Relaxed structures from a DFT study of the N-terminated rock-salt TaN(111) / bcc W(110) junction

They can include metastable forms and reference structures, such as a clean host or a free molecule. Learned potentials proposed many of the starting structures, and made any amorphous part.

The stack (N20Ta20W30), relaxed in r2SCAN under constraints:
70
Lattice="5.4368 0 0 -2.7184 7.7673 0 0 0 33" pbc="T T F"
Ta 1.865 0 6.5
Ta 4.583 1.553 6.5
Ta 1.865 3.107 6.5
Ta -0.854 4.66 6.5
Ta 1.865 6.214 6.5
N 3.67 0 7.761
N 0.952 1.553 7.761
N 3.67 3.107 7.761
N 0.952 4.66 7.761
N -1.766 6.214 7.761
Ta 0.039 0 9.022
Ta 2.758 1.553 9.022
Ta 0.039 3.107 9.022
Ta 2.758 4.66 9.022
Ta 0.039 6.214 9.022
N 1.945 0.015 10.212
N 4.513 1.68 10.274
N 1.831 3.078 10.294
N -0.886 4.691 10.289
N 1.783 6.05 10.303
Ta 3.81 0.002 11.459
Ta -1.822 6.369 11.529
Ta 0.871 1.408 11.557
Ta 3.623 3.177 11.698
Ta 0.84 4.527 11.726
N 0.093 6.229 12.741
N 2.8 1.513 12.775
N 2.703 4.864 12.771
N -0.089 2.795 12.897
N 2.519 7.739 13
Ta 1.8 3.125 13.938
Ta -0.9 4.583 13.937
Ta -0.96 7.71 13.864
Ta 1.775 6.06 14.375
Ta 4.55 1.517 14.557
N 1.08 1.476 15.045
N -1.76 6.19 15.059
N 3.479 3.228 15.199
N 0.714 7.666 15.232
N 0.696 4.387 15.399
W -0.702 3.576 16.948
W 2.058 3.615 16.945
W 0.331 6.186 16.881
W 1.076 1.06 17.035
W 3.851 0.934 17.143
W 3.032 6.199 17.059
W 0.23 2.305 19.232
W -1.552 4.868 19.194
W 1.144 4.883 19.204
W 2.941 2.299 19.253
W -0.681 7.459 19.261
W 2.041 7.46 19.27
W 1.134 0.994 21.488
W 3.856 0.999 21.485
W -0.674 3.588 21.476
W 2.045 3.591 21.471
W 0.23 6.169 21.474
W 2.949 6.168 21.491
W 0.231 2.291 23.732
W 2.95 2.291 23.732
W -1.581 4.88 23.732
W 1.137 4.88 23.732
W -0.675 7.469 23.732
W 2.043 7.469 23.732
W 1.138 0.996 25.981
W 3.856 0.996 25.981
W -0.675 3.585 25.981
W 2.043 3.585 25.981
W 0.231 6.175 25.981
W 2.95 6.175 25.981

The stack (N20Ta20W30), relaxed in r2SCAN under constraints:
70
Lattice="5.4368 0 0 -2.7184 7.7673 0 0 0 33" pbc="T T F"
Ta 1.865 0 6.5
Ta 4.583 1.553 6.5
Ta 1.865 3.107 6.5
Ta -0.854 4.66 6.5
Ta 1.865 6.214 6.5
N 3.67 0 7.761
N 0.952 1.553 7.761
N 3.67 3.107 7.761
N 0.952 4.66 7.761
N -1.766 6.214 7.761
Ta 0.039 0 9.022
Ta 2.758 1.553 9.022
Ta 0.039 3.107 9.022
Ta 2.758 4.66 9.022
Ta 0.039 6.214 9.022
N 4.532 1.646 10.203
N -0.933 4.528 10.216
N 1.898 3.091 10.301
N 1.899 6.289 10.296
N -0.783 7.758 10.301
Ta 0.9 1.511 11.518
Ta 0.903 4.73 11.461
Ta -1.607 6.096 11.535
Ta 3.856 0.162 11.616
Ta 3.922 3.089 11.766
N 2.744 4.647 12.715
N 0.162 6.297 12.735
N 2.774 1.568 12.777
N 0.166 3.142 12.828
N -2.587 7.661 12.767
Ta 1.791 3.054 14.019
Ta 1.89 6.18 14.146
Ta -0.848 7.723 14.062
N -1.756 6.215 15.031
N 1.046 1.53 15.066
N 0.9 7.642 15.109
N 1.118 4.638 15.165
N 3.627 3.031 15.721
Ta 4.675 1.348 15.885
Ta -0.756 4.713 15.854
W 3.536 2.935 18.032
W 2.68 0.337 18.2
W 0.84 2.908 18.219
W 1.716 5.505 18.187
W -0.042 0.309 18.288
W -1.002 5.574 18.308
W 1.77 1.652 20.4
W 4.45 1.657 20.424
W -0.077 4.199 20.412
W 2.642 4.244 20.409
W 0.831 6.818 20.421
W -1.891 6.823 20.487
W -0.071 0.352 22.67
W 2.651 0.353 22.677
W 0.836 2.935 22.667
W 3.552 2.937 22.669
W -0.977 5.523 22.679
W 1.733 5.516 22.675
W 1.739 1.642 24.924
W 4.457 1.642 24.924
W -0.074 4.231 24.924
W 2.645 4.231 24.924
W -1.885 6.821 24.924
W 0.833 6.821 24.924
W -0.073 0.347 27.173
W 2.645 0.347 27.173
W 0.833 2.937 27.173
W 3.551 2.937 27.173
W -0.979 5.526 27.173
W 1.739 5.526 27.173

The stack (N20Ta20W30), relaxed in r2SCAN under constraints:
70
Lattice="5.4368 0 0 -2.7184 7.7673 0 0 0 33" pbc="T T F"
Ta 1.865 0 6.5
Ta 4.583 1.553 6.5
Ta 1.865 3.107 6.5
Ta -0.854 4.66 6.5
Ta 1.865 6.214 6.5
N 3.67 0 7.761
N 0.952 1.553 7.761
N 3.67 3.107 7.761
N 0.952 4.66 7.761
N -1.766 6.214 7.761
Ta 0.039 0 9.022
Ta 2.758 1.553 9.022
Ta 0.039 3.107 9.022
Ta 2.758 4.66 9.022
Ta 0.039 6.214 9.022
N 1.926 0.012 10.246
N 4.443 1.741 10.265
N 1.881 3.099 10.277
N -0.987 4.499 10.258
N 2.003 6.188 10.267
Ta 3.875 0.03 11.462
Ta 0.835 1.469 11.482
Ta 0.873 4.724 11.478
Ta -1.441 6.181 11.544
Ta 3.666 3.123 11.892
N 0.049 3.108 12.502
N 2.717 1.47 12.633
N 2.767 4.754 12.625
N -2.521 7.685 12.725
N 0.211 6.327 12.763
Ta 2.004 6.159 14.072
Ta 1.954 0.331 14.293
N -1.677 6.4 15.022
N 0.748 1.635 15.132
N 1.005 7.66 15.091
N 1.169 4.723 15.161
Ta 1.826 3.045 16.047
Ta 4.427 1.466 16.061
N 3.814 3.487 16.146
Ta -0.565 5.144 16.076
W 3.652 3.575 18.35
W 1.8 6.187 18.438
W 0.036 0.986 18.521
W 2.738 1.002 18.479
W 0.918 3.599 18.488
W -0.917 6.215 18.551
W 1.852 2.298 20.701
W 4.542 2.31 20.712
W 0 4.882 20.707
W 2.713 4.901 20.683
W -1.8 7.482 20.74
W 0.929 7.471 20.699
W 3.636 3.596 22.949
W 0.018 1.009 22.952
W 2.738 1.008 22.957
W 0.922 3.596 22.953
W -0.891 6.182 22.952
W 1.824 6.179 22.952
W 1.826 2.302 25.204
W 4.544 2.302 25.204
W 0.014 4.891 25.204
W 2.732 4.891 25.204
W -1.799 7.48 25.204
W 0.92 7.48 25.204
W 0.014 1.007 27.453
W 2.732 1.007 27.453
W 0.92 3.596 27.453
W 3.638 3.596 27.453
W -0.893 6.186 27.453
W 1.826 6.186 27.453

The stack (N20Ta20W30), relaxed in r2SCAN under constraints:
70
Lattice="5.4368 0 0 -2.7184 7.7673 0 0 0 33" pbc="T T F"
Ta 1.865 0 6.5
Ta 4.583 1.553 6.5
Ta 1.865 3.107 6.5
Ta -0.854 4.66 6.5
Ta 1.865 6.214 6.5
N 3.67 0 7.761
N 0.952 1.553 7.761
N 3.67 3.107 7.761
N 0.952 4.66 7.761
N -1.766 6.214 7.761
Ta 0.039 0 9.022
Ta 2.758 1.553 9.022
Ta 0.039 3.107 9.022
Ta 2.758 4.66 9.022
Ta 0.039 6.214 9.022
N 1.746 0.188 10.247
N 1.906 3.07 10.183
N -0.941 4.55 10.215
N 1.911 6.152 10.197
N 4.617 1.602 10.257
Ta 0.882 7.617 11.427
Ta -1.651 6.277 11.484
Ta 0.977 1.493 11.826
Ta 3.681 3.207 11.784
N 2.807 1.594 12.488
N -2.709 7.747 12.474
N 0.05 6.181 12.638
N 0.043 3.1 12.651
N 2.827 4.693 12.659
Ta 0.99 4.682 13.323
N 0.932 4.688 15.304
N 0.903 1.627 15.455
N 3.618 3.17 15.533
N -1.757 6.256 15.577
N 0.932 7.651 15.61
Ta 4.511 1.554 16.167
Ta 1.842 0.105 16.319
Ta -0.88 4.676 16.376
Ta 1.828 3.126 16.504
Ta 1.931 6.109 16.506
W 2.434 1.834 18.822
W -0.289 1.914 18.801
W 3.231 4.494 18.847
W 0.551 4.468 18.852
W -1.279 7.019 18.878
W 1.417 7.135 18.907
W 0.566 0.602 21.109
W 3.279 0.6 21.12
W 1.47 3.191 21.106
W 4.184 3.178 21.109
W -0.361 5.773 21.113
W 2.358 5.763 21.119
W -0.347 1.894 23.346
W 2.369 1.89 23.354
W 0.558 4.476 23.355
W 3.278 4.475 23.352
W -1.258 7.068 23.351
W 1.464 7.068 23.354
W 0.557 0.595 25.604
W 3.275 0.595 25.604
W 1.463 3.184 25.604
W 4.181 3.184 25.604
W -0.349 5.773 25.604
W 2.369 5.773 25.604
W -0.349 1.889 27.853
W 2.369 1.889 27.853
W 0.557 4.478 27.853
W 3.275 4.478 27.853
W -1.256 7.067 27.853
W 1.463 7.067 27.853

The stack (N20Ta20W30), relaxed in r2SCAN under constraints:
70
Lattice="5.4368 0 0 -2.7184 7.7673 0 0 0 33" pbc="T T F"
Ta 1.865 0 6.5
Ta 4.583 1.553 6.5
Ta 1.865 3.107 6.5
Ta -0.854 4.66 6.5
Ta 1.865 6.214 6.5
N 3.67 0 7.761
N 0.952 1.553 7.761
N 3.67 3.107 7.761
N 0.952 4.66 7.761
N -1.766 6.214 7.761
Ta 0.039 0 9.022
Ta 2.758 1.553 9.022
Ta 0.039 3.107 9.022
Ta 2.758 4.66 9.022
Ta 0.039 6.214 9.022
N -0.931 4.659 10.169
N 1.88 0.052 10.313
N 4.469 1.462 10.264
N 1.979 3.129 10.288
N 1.934 6.247 10.317
Ta 0.845 1.705 11.495
Ta 0.892 4.656 11.487
Ta 3.897 3.142 11.587
Ta -1.554 6.176 11.603
Ta 0.973 7.732 11.729
N 2.722 1.663 12.648
N 0.267 0.011 12.75
N 2.743 4.638 12.713
N 0.083 3.219 13
N 0.033 6.052 12.972
Ta 1.967 6.26 13.944
Ta 4.551 1.431 14.035
Ta 2.068 0.078 14.101
Ta 1.908 2.936 14.15
Ta -0.614 4.686 14.633
N 3.695 3.107 14.977
N -1.731 6.283 15.041
N 1.328 4.664 15.256
N 0.924 1.529 15.388
N 1.142 7.662 15.461
W 2.405 0.8 16.94
W 0.727 3.379 16.946
W 1.389 6.014 16.928
W 5.125 0.813 17.044
W 3.462 3.376 17.016
W -1.295 6.007 17.022
W 1.532 2.108 19.231
W 4.254 2.099 19.201
W -0.281 4.688 19.221
W 2.42 4.694 19.211
W -2.135 7.298 19.214
W 0.584 7.284 19.232
W 2.426 0.81 21.454
W 5.14 0.808 21.465
W 0.61 3.397 21.455
W 3.329 3.407 21.468
W -1.203 5.982 21.469
W 1.517 5.986 21.456
W 1.516 2.104 23.714
W 4.235 2.104 23.714
W -0.296 4.693 23.714
W 2.423 4.693 23.714
W -2.108 7.282 23.714
W 0.61 7.282 23.714
W 2.423 0.809 25.963
W 5.141 0.809 25.963
W 0.61 3.398 25.963
W 3.329 3.398 25.963
W -1.202 5.987 25.963
W 1.516 5.987 25.963

The stack (N20Ta20W30), relaxed in r2SCAN under constraints:
70
Lattice="5.4368 0 0 -2.7184 7.7673 0 0 0 33" pbc="T T F"
Ta 1.865 0 6.5
Ta 4.583 1.553 6.5
Ta 1.865 3.107 6.5
Ta -0.854 4.66 6.5
Ta 1.865 6.214 6.5
N 3.67 0 7.761
N 0.952 1.553 7.761
N 3.67 3.107 7.761
N 0.952 4.66 7.761
N -1.766 6.214 7.761
Ta 0.039 0 9.022
Ta 2.758 1.553 9.022
Ta 0.039 3.107 9.022
Ta 2.758 4.66 9.022
Ta 0.039 6.214 9.022
N 4.51 1.571 10.191
N 2.021 0.054 10.338
N 2.029 3.084 10.336
N -0.945 4.701 10.259
N 1.752 6.112 10.277
Ta -1.839 6.347 11.4
Ta 0.885 1.575 11.462
Ta 0.846 4.491 11.466
Ta 1.188 7.765 11.547
Ta 3.899 3.102 11.605
N 2.826 4.648 12.727
N 2.836 1.543 12.845
N 0.09 6.215 12.76
N 0.23 0.064 12.891
N 0.202 3.029 12.993
Ta 1.963 6.198 14.096
Ta 1.981 3.085 14.247
Ta -0.763 4.65 14.18
Ta -0.729 7.745 14.24
Ta 4.695 1.535 14.271
N 2.847 4.713 15.254
N -2.585 7.664 15.327
N 0.212 6.148 15.406
N 2.929 1.549 15.556
N 0.1 3.142 15.62
W -0.195 4.808 17.136
W 0.518 7.409 17.11
W 4.29 2.229 17.213
W 1.597 2.268 17.16
W 2.577 4.813 17.232
W -2.134 7.462 17.24
W -0.267 0.968 19.413
W 2.459 0.951 19.422
W 0.663 3.547 19.421
W 3.392 3.532 19.42
W -1.146 6.133 19.441
W 1.555 6.14 19.406
W 1.563 2.248 21.659
W 4.283 2.249 21.666
W -0.248 4.837 21.657
W 2.468 4.841 21.667
W -2.063 7.419 21.666
W 0.661 7.429 21.659
W -0.25 0.954 23.914
W 2.469 0.954 23.914
W 0.656 3.543 23.914
W 3.375 3.543 23.914
W -1.156 6.132 23.914
W 1.563 6.132 23.914
W 1.563 2.249 26.163
W 4.281 2.249 26.163
W -0.25 4.838 26.163
W 2.469 4.838 26.163
W -2.062 7.427 26.163
W 0.656 7.427 26.163

The stack (N20Ta20W30), relaxed in r2SCAN under constraints:
70
Lattice="5.4368 0 0 -2.7184 7.7673 0 0 0 33" pbc="T T F"
Ta 1.865 0 6.5
Ta 4.583 1.553 6.5
Ta 1.865 3.107 6.5
Ta -0.854 4.66 6.5
Ta 1.865 6.214 6.5
N 3.67 0 7.761
N 0.952 1.553 7.761
N 3.67 3.107 7.761
N 0.952 4.66 7.761
N -1.766 6.214 7.761
Ta 0.039 0 9.022
Ta 2.758 1.553 9.022
Ta 0.039 3.107 9.022
Ta 2.758 4.66 9.022
Ta 0.039 6.214 9.022
N 1.787 6.215 10.246
N 4.525 1.281 10.285
N 1.795 3.389 10.289
N -0.861 4.76 10.321
N -0.857 7.666 10.319
Ta 1.046 1.665 11.298
Ta 3.749 2.988 11.297
Ta 0.989 4.81 11.82
Ta -2.132 6.209 11.809
Ta 0.989 7.623 11.814
N 0.198 0.333 12.648
N 2.904 4.316 12.663
N -0.311 6.217 12.719
N 2.745 1.589 12.769
N 0.017 3.066 12.762
Ta 1.817 0.04 14.115
Ta 4.576 1.569 14.113
Ta 1.845 3.075 14.124
Ta -0.925 4.602 14.101
Ta 1.724 6.207 14.886
N 0.094 0.112 15.206
N 2.773 4.533 15.238
N -0.27 6.199 15.39
N 2.786 1.511 15.534
N -0.028 3.126 15.538
W 1.372 2.3 17.091
W -0.348 4.847 17.064
W 0.323 7.49 17.118
W 4.098 2.273 17.177
W 2.337 4.862 17.204
W -2.41 7.485 17.189
W 2.242 0.983 19.383
W 4.957 0.997 19.364
W 0.468 3.574 19.385
W 3.191 3.554 19.37
W -1.364 6.158 19.381
W 1.332 6.168 19.389
W 1.349 2.283 21.613
W 4.07 2.282 21.624
W -0.462 4.869 21.615
W 2.259 4.875 21.63
W -2.272 7.453 21.628
W 0.447 7.462 21.618
W 2.258 0.985 23.875
W 4.976 0.985 23.875
W 0.445 3.574 23.875
W 3.164 3.574 23.875
W -1.367 6.163 23.875
W 1.352 6.163 23.875
W 1.352 2.28 26.124
W 4.07 2.28 26.124
W -0.461 4.869 26.124
W 2.258 4.869 26.124
W -2.273 7.458 26.124
W 0.445 7.458 26.124

The stack (N20Ta20W30), relaxed in r2SCAN under constraints:
70
Lattice="5.4368 0 0 -2.7184 7.7673 0 0 0 33" pbc="T T F"
Ta 1.865 0 6.5
Ta 4.583 1.553 6.5
Ta 1.865 3.107 6.5
Ta -0.854 4.66 6.5
Ta 1.865 6.214 6.5
N 3.67 0 7.761
N 0.952 1.553 7.761
N 3.67 3.107 7.761
N 0.952 4.66 7.761
N -1.766 6.214 7.761
Ta 0.039 0 9.022
Ta 2.758 1.553 9.022
Ta 0.039 3.107 9.022
Ta 2.758 4.66 9.022
Ta 0.039 6.214 9.022
N 1.845 0 10.283
N 4.563 1.553 10.283
N 1.845 3.107 10.283
N -0.873 4.66 10.283
N 1.845 6.214 10.283
Ta 3.651 0 11.544
Ta 0.932 1.553 11.544
Ta 3.651 3.107 11.544
Ta 0.932 4.66 11.544
Ta -1.786 6.214 11.544
N 0.02 0 12.805
N 2.738 1.553 12.805
N 0.02 3.107 12.805
N 2.738 4.66 12.805
N 0.02 6.214 12.805
Ta 4.577 1.55 14.233
Ta 1.842 3.114 14.201
Ta -0.876 4.649 14.222
Ta 1.83 6.208 14.191
Ta -0.879 7.762 14.163
N 2.744 1.524 15.294
N 0.014 6.249 15.288
N -2.662 7.715 15.435
N 0.07 3.111 15.53
N 2.685 4.674 15.565
W 0.352 1.201 17.14
W -1.283 3.836 17.147
W 2.359 6.366 17.148
W 3.115 1.264 17.233
W 1.413 3.786 17.202
W -0.329 6.388 17.246
W -0.434 2.513 19.419
W 2.282 2.531 19.412
W 0.504 5.09 19.414
W 3.212 5.107 19.42
W -1.339 7.706 19.417
W 1.396 7.691 19.439
W 0.487 1.224 21.658
W 3.202 1.215 21.667
W -1.327 3.81 21.657
W 1.392 3.81 21.666
W -0.423 6.403 21.668
W 2.297 6.398 21.656
W -0.422 2.517 23.914
W 2.297 2.517 23.914
W 0.484 5.106 23.914
W 3.203 5.106 23.914
W -1.328 7.695 23.914
W 1.391 7.695 23.914
W 0.484 1.222 26.163
W 3.203 1.222 26.163
W -1.328 3.811 26.163
W 1.391 3.811 26.163
W -0.422 6.4 26.163
W 2.297 6.4 26.163

The stack (N20Ta20W30), relaxed in r2SCAN under constraints:
70
Lattice="5.4368 0 0 -2.7184 7.7673 0 0 0 33" pbc="T T F"
Ta 1.865 0 6.5
Ta 4.583 1.553 6.5
Ta 1.865 3.107 6.5
Ta -0.854 4.66 6.5
Ta 1.865 6.214 6.5
N 3.67 0 7.761
N 0.952 1.553 7.761
N 3.67 3.107 7.761
N 0.952 4.66 7.761
N -1.766 6.214 7.761
Ta 0.039 0 9.022
Ta 2.758 1.553 9.022
Ta 0.039 3.107 9.022
Ta 2.758 4.66 9.022
Ta 0.039 6.214 9.022
N 1.845 0 10.283
N 4.563 1.553 10.283
N 1.845 3.107 10.283
N -0.873 4.66 10.283
N 1.845 6.214 10.283
Ta 3.651 0 11.544
Ta 0.932 1.553 11.544
Ta 3.651 3.107 11.544
Ta 0.932 4.66 11.544
Ta -1.786 6.214 11.544
N 0.02 0 12.805
N 2.738 1.553 12.805
N 0.02 3.107 12.805
N 2.738 4.66 12.805
N 0.02 6.214 12.805
Ta -0.838 7.759 13.931
Ta 4.71 1.519 14.144
Ta 1.926 6.188 14.246
Ta -1.196 4.397 14.355
Ta 1.565 3.198 14.554
N 0.598 4.935 14.913
N 0.936 7.733 15.028
N -1.692 6.288 15.211
N 3.484 2.669 15.272
N 1.042 1.297 15.463
W -0.482 2.368 16.837
W 3.202 5.009 16.908
W 2.279 2.307 17.035
W 0.541 4.881 16.953
W -1.364 7.535 16.964
W 1.276 7.506 17.024
W 0.454 1.033 19.197
W 3.179 1.044 19.215
W 1.38 3.614 19.186
W 4.105 3.624 19.178
W -0.432 6.205 19.213
W 2.295 6.202 19.198
W -0.437 2.334 21.437
W 2.277 2.33 21.443
W 0.469 4.922 21.442
W 3.185 4.917 21.436
W -1.345 7.504 21.44
W 1.378 7.507 21.446
W 0.469 1.033 23.693
W 3.187 1.033 23.693
W 1.375 3.622 23.693
W 4.093 3.622 23.693
W -0.437 6.211 23.693
W 2.281 6.211 23.693
W -0.437 2.327 25.942
W 2.281 2.327 25.942
W 0.469 4.916 25.942
W 3.187 4.916 25.942
W -1.343 7.505 25.942
W 1.375 7.505 25.942

The stack (N20Ta20W30), relaxed in r2SCAN under constraints:
70
Lattice="5.4368 0 0 -2.7184 7.7673 0 0 0 33" pbc="T T F"
Ta 1.865 0 6.5
Ta 4.583 1.553 6.5
Ta 1.865 3.107 6.5
Ta -0.854 4.66 6.5
Ta 1.865 6.214 6.5
N 3.67 0 7.761
N 0.952 1.553 7.761
N 3.67 3.107 7.761
N 0.952 4.66 7.761
N -1.766 6.214 7.761
Ta 0.039 0 9.022
Ta 2.758 1.553 9.022
Ta 0.039 3.107 9.022
Ta 2.758 4.66 9.022
Ta 0.039 6.214 9.022
N 1.845 0 10.283
N 4.563 1.553 10.283
N 1.845 3.107 10.283
N -0.873 4.66 10.283
N 1.845 6.214 10.283
Ta 3.651 0 11.544
Ta 0.932 1.553 11.544
Ta 3.651 3.107 11.544
Ta 0.932 4.66 11.544
Ta -1.786 6.214 11.544
N 0.02 0 12.805
N 2.738 1.553 12.805
N 0.02 3.107 12.805
N 2.738 4.66 12.805
N 0.02 6.214 12.805
Ta -0.836 4.652 13.931
Ta 1.931 3.081 14.249
Ta 2.003 6.179 14.151
Ta 4.247 1.29 14.352
Ta 1.573 0.086 14.55
N 0.605 1.824 14.912
N 0.938 4.626 15.027
N 3.75 3.179 15.212
N 0.774 7.331 15.273
N -1.667 5.955 15.467
W 2.244 7.026 16.839
W 3.21 1.899 16.908
W 0.549 1.772 16.952
W -1.355 4.425 16.965
W 1.283 4.398 17.022
W -0.432 6.966 17.036
W 1.386 0.506 19.186
W 4.112 0.514 19.178
W -0.426 3.095 19.213
W 2.302 3.093 19.197
W 0.468 5.701 19.215
W 3.179 5.692 19.197
W 0.477 1.813 21.443
W 3.192 1.808 21.436
W -1.338 4.395 21.44
W 1.385 4.397 21.447
W -0.434 6.989 21.442
W 2.289 6.991 21.437
W 1.384 0.513 23.693
W 4.102 0.513 23.693
W -0.429 3.102 23.693
W 2.29 3.102 23.693
W 0.478 5.692 23.693
W 3.196 5.692 23.693
W 0.478 1.808 25.942
W 3.196 1.808 25.942
W -1.335 4.397 25.942
W 1.384 4.397 25.942
W -0.429 6.986 25.942
W 2.29 6.986 25.942

The stack (N20Ta20W30), relaxed in r2SCAN under constraints:
70
Lattice="5.4368 0 0 -2.7184 7.7673 0 0 0 33" pbc="T T F"
Ta 1.865 0 6.5
Ta 4.583 1.553 6.5
Ta 1.865 3.107 6.5
Ta -0.854 4.66 6.5
Ta 1.865 6.214 6.5
N 3.67 0 7.761
N 0.952 1.553 7.761
N 3.67 3.107 7.761
N 0.952 4.66 7.761
N -1.766 6.214 7.761
Ta 0.039 0 9.022
Ta 2.758 1.553 9.022
Ta 0.039 3.107 9.022
Ta 2.758 4.66 9.022
Ta 0.039 6.214 9.022
N 1.845 0 10.283
N 4.563 1.553 10.283
N 1.845 3.107 10.283
N -0.873 4.66 10.283
N 1.845 6.214 10.283
Ta 3.651 0 11.544
Ta 0.932 1.553 11.544
Ta 3.651 3.107 11.544
Ta 0.932 4.66 11.544
Ta -1.786 6.214 11.544
N 0.02 0 12.805
N 2.738 1.553 12.805
N 0.02 3.107 12.805
N 2.738 4.66 12.805
N 0.02 6.214 12.805
Ta 1.853 3.033 13.968
Ta 1.775 6.253 14.106
Ta 1.958 0.058 14.239
Ta 4.414 1.467 14.263
Ta -0.716 4.92 14.476
N 3.678 3.237 14.925
N 0.841 1.643 15.168
N 1.184 4.423 15.251
N -2.122 6.304 15.48
N 0.302 6.594 15.586
W 0.228 0.431 16.768
W 3.013 0.431 16.914
W 1.056 3.015 16.907
W 3.754 3.01 16.927
W 1.908 5.558 16.947
W -0.898 5.675 17.079
W 1.947 1.715 19.147
W 4.676 1.72 19.163
W 0.116 4.295 19.193
W 2.819 4.312 19.2
W -1.702 6.924 19.211
W 1.039 6.905 19.169
W 0.119 0.427 21.423
W 2.841 0.43 21.422
W 1.025 3.007 21.427
W 3.744 3.003 21.426
W -0.785 5.6 21.429
W 1.928 5.596 21.426
W 1.932 1.715 23.677
W 4.65 1.715 23.677
W 0.119 4.304 23.677
W 2.838 4.304 23.677
W -1.693 6.893 23.677
W 1.026 6.893 23.677
W 0.119 0.421 25.926
W 2.838 0.421 25.926
W 1.026 3.01 25.926
W 3.744 3.01 25.926
W -0.787 5.599 25.926
W 1.932 5.599 25.926
